Calculated properties

crystal  system  method  remark  result
HfO₂ in space group Pca2₁ (No. 29)  stress-free, uniform polarization reversal with the polar and spacer layers swapping roles  DFT-LDA  not checked against measurements; another path to the same state is lower  switching barrier 134.6 meV per formula unit
Ge-doped polar orthorhombic (Pca2_1) ZrO₂ with Ge on 3.12% of the cation sites and uncompensated vacancies on 1.56% of the O sites  stress-free, one quasi-random Zr31GeO63 cell, uniform polarization reversal with oxygen crossing the cation planes, through Pbcm  r2SCAN+rVV10  not checked against measurements  switching barrier 125.7 meV per formula unit; energy of the reversed state relative to the start, with the dopants left in place 0.0 meV per formula unit; spontaneous polarization (half the charge switched along c) 68.4 μC/cm²